DFT results

Within optB86b-vdW, a (110)-oriented surface of AgCuSn (F-43m, No. 216) (slab thickness = 10.7 Å) (remark: doubtful: it includes the strain energy of another functional's geometry) is found to have a surface energy γ of 0.99 J/m^2.
A (100)-oriented surface of Cu2GeSeTe2 (Imm2, No. 44) (slab thickness = 4.2 Å) was studied in HSE (remark: doubtful: it includes the strain energy of another functional's geometry), where its surface energy γ equals 0.20 J/m^2.